| Compound | Symmetry | Functional | Result |
|---|---|---|---|
| CsPb2ScBr8 | P-1 | r2SCAN+rVV10 | scandium electric field gradient (Vzz) 0.57 ×10²¹ V/m²; electric field gradient asymmetry η at the scandium nucleus 0.46; absolute value of eQV_zz/h at the scandium nucleus 3.02 MHz; highest nuclear quadrupole resonance frequency of scandium 0.633 MHz |
| Hf4CoN2 | Cmcm | r²SCAN | cobalt electric field gradient (Vzz) 7.94 ×10²¹ V/m²; electric field gradient asymmetry η at the cobalt nucleus 0.32; absolute value of eQV_zz/h at the cobalt nucleus 80.7 MHz; highest nuclear quadrupole resonance frequency of cobalt 17.1 MHz; nitrogen electric field gradient (Vzz) -0.33 ×10²¹ V/m²; electric field gradient asymmetry η at the nitrogen nucleus 0.74 |
| Fr6At2Br3 | C2/m | r2SCAN+rVV10 | astatine electric field gradient (Vzz) 2.88 ×10²¹ V/m²; electric field gradient asymmetry η at the astatine nucleus 0.07 |
| C10H12Ag2N2O6S8 | P2_1/c | r2SCAN+rVV10 | silver electric field gradient (Vzz) 8.99 ×10²¹ V/m²; electric field gradient asymmetry η at the silver nucleus 0.66; nitrogen electric field gradient (Vzz) 0.47 ×10²¹ V/m²; electric field gradient asymmetry η at the nitrogen nucleus 0.94; absolute value of eQV_zz/h at the nitrogen nucleus 0.234 MHz; highest nuclear quadrupole resonance frequency of nitrogen 0.231 MHz |